zirconium disilicide (Cmcm), free-standing wire, 1.32 nm across and running along [001],, 30-atom Zr10Si20 repeat unit, axial transport at 300 K, atomic-sphere projection / r²SCAN / share of the ballistic conductance (on the undercoordinated atoms): 79.0 %